Simulation summary

compound, symmetry, system, theory, remark, result
HfW4Se10, P-3m1, -, N12, -, density of states within about 0.4 eV of the Fermi level 0.461 states/eV per atom
In2Ga3P3Te3, #25, -, DFT (PBEsol), -, density of states within about 0.4 eV of the Fermi level 0.112 states/eV per atom; highest zone-centre vibration of the computed cell 359.8 cm⁻¹
CaZnF5, #15, -, DFT (r2SCAN), -, density of states within about 0.4 eV of the Fermi level 0.553 states/eV per atom; shear modulus (Hill average) 24.49 GPa; Young's modulus (Hill average) 66.30 GPa; Poisson's ratio (Hill average) 0.353; longitudinal speed of sound in a polycrystal 5.683 km/s; transverse speed of sound in a polycrystal 2.707 km/s
SrCa2LaNi, P4/mmm, -, WC, -, density of states within about 0.4 eV of the Fermi level 0.937 states/eV per atom
InGa3Sb2, P-3m1, -, rSCAN, -, density of states within about 0.4 eV of the Fermi level 0.364 states/eV per atom
Zr2PSe2, #12, -, r2SCAN+D3(BJ), -, density of states within about 0.4 eV of the Fermi level 0.306 states/eV per atom; highest zone-centre vibration of the computed cell 377.4 cm⁻¹
W2TiMoTe8, P-6m2, +1.5% uniaxial strain along [11-20], OFR2, -, density of states within about 0.4 eV of the Fermi level 0.248 states/eV per atom
MnIn, #221, -, PBEsol+SOC, not the ground state, "density of states within about 0.4 eV of the Fermi level 1.139 states/eV per atom; largest spin moment on one atom 3.287 μB; largest orbital moment on one atom, in size 0.038 μB"
PtPd2Zn, #47, -, DFT (r2SCAN), -, density of states within about 0.4 eV of the Fermi level 0.788 states/eV per atom
CuAg2SbTe4, #65, -, DFT (PBEsol), -, density of states within about 0.4 eV of the Fermi level 0.471 states/eV per atom; shear modulus (Hill average) 25.61 GPa; Young's modulus (Hill average) 68.75 GPa; highest zone-centre vibration of the computed cell 140.7 cm⁻¹; Poisson's ratio (Hill average) 0.342; longitudinal speed of sound in a polycrystal 3.679 km/s
HfV2Al3In, #42, -, hybrid DFT (HSE06), -, density of states within about 0.4 eV of the Fermi level 0.381 states/eV per atom; shear modulus (Hill average) 81.72 GPa; Young's modulus (Hill average) 204.1 GPa; highest zone-centre vibration of the computed cell 383.9 cm⁻¹; energy of mixing from HfV2In4 and HfV2Al4 in the I4/mmm structure 24.98 meV/atom; Poisson's ratio (Hill average) 0.249
Sn4GeSe6, #12, -, GAM, -, density of states within about 0.4 eV of the Fermi level 0.427 states/eV per atom
TiMoN2, #174, lattice parameters set to ZrMoN2 values, DFT (PBEsol), -, density of states within about 0.4 eV of the Fermi level 0.250 states/eV per atom
Fe3Ni3Sb2As, #174, -, DFT-LDA, not the ground state, density of states within about 0.4 eV of the Fermi level 0.867 states/eV per atom; spin polarisation near the Fermi level -43.82 %; largest spin moment on one atom 2.689 μB
TiMnAl2, P4/mmm, -, optB88-vdW, -, density of states within about 0.4 eV of the Fermi level 0.752 states/eV per atom; spin polarisation near the Fermi level -19.83 %; largest spin moment on one atom 2.196 μB
NbPt3, #194, -, DFT (PBEsol), -, density of states within about 0.4 eV of the Fermi level 0.610 states/eV per atom; shear modulus (Hill average) 108.9 GPa; Young's modulus (Hill average) 289.4 GPa; elastic constant C11 475.7 GPa; elastic constant C12 197.0 GPa; elastic constant C13 187.2 GPa
TaNiGe, #62, -, DFT-LDA, -, density of states within about 0.4 eV of the Fermi level 0.525 states/eV per atom
TaV2C3, #187, -, DFT (r2SCAN), -, density of states within about 0.4 eV of the Fermi level 0.453 states/eV per atom; spin polarisation near the Fermi level 12.99 %; largest spin moment on one atom 0.780 μB
Hf8Ga2SiGe, #89, -, DFT-LDA, -, density of states within about 0.4 eV of the Fermi level 0.816 states/eV per atom
PbSi5C4Ge2, #156, -, MS1, -, density of states within about 0.4 eV of the Fermi level 0.125 states/eV per atom
In4Al3N6As, #160, -, PBEsol+D3(BJ), -, density of states within about 0.4 eV of the Fermi level 0.056 states/eV per atom
CdNSe2S, #2, -, HSE06+D3(BJ), -, density of states within about 0.4 eV of the Fermi level 0.136 states/eV per atom; energy of mixing from CdNSe3 and CdNS3 in the R-3 structure -4.276 meV/atom
SrCu3O4, #65, -, WC, -, density of states within about 0.4 eV of the Fermi level 0.382 states/eV per atom; largest spin moment on one atom 0.000 μB
Pd2Ge, #129, -, HISS, -, density of states within about 0.4 eV of the Fermi level 0.144 states/eV per atom
La2Fe2AlSiC, #8, -, DFT (PBEsol), -, density of states within about 0.4 eV of the Fermi level 0.569 states/eV per atom; shear modulus (Hill average) 44.94 GPa; Young's modulus (Hill average) 113.8 GPa; highest zone-centre vibration of the computed cell 836.0 cm⁻¹; energy of mixing from La2Fe2Al2C and La2Fe2Si2C in the C2/m structure -11.37 meV/atom; Poisson's ratio (Hill average) 0.267
MgHfNiPd, Cmm2, -, hybrid DFT (HSE06), -, density of states within about 0.4 eV of the Fermi level 0.450 states/eV per atom; energy of mixing from MgHfPd2 and MgHfNi2 in the P4/mmm structure 11.66 meV/atom
Zn3Ga, P-1, -, HISS, -, density of states within about 0.4 eV of the Fermi level 0.219 states/eV per atom
TaPt4, #87, -, r2SCAN+SOC, -, density of states within about 0.4 eV of the Fermi level 0.877 states/eV per atom
NbMo3V8, #115, -, DFT (r2SCAN), -, density of states within about 0.4 eV of the Fermi level 0.624 states/eV per atom; highest zone-centre vibration of the computed cell 426.8 cm⁻¹; energy of mixing from NbV2 and MoV2 in the Fd-3m structure -20.25 meV/atom
Au10CoNi, #139, -, AM05, not the ground state, density of states within about 0.4 eV of the Fermi level 0.694 states/eV per atom; spin polarisation near the Fermi level -51.06 %; largest spin moment on one atom 1.792 μB
LaAg2Si2, #69, -, DFT (r2SCAN), -, density of states within about 0.4 eV of the Fermi level 0.255 states/eV per atom
HfTa2Pt2S10, C2/m, -0.75% biaxial strain in the (100) plane, DFT (r2SCAN), -, density of states within about 0.4 eV of the Fermi level 0.282 states/eV per atom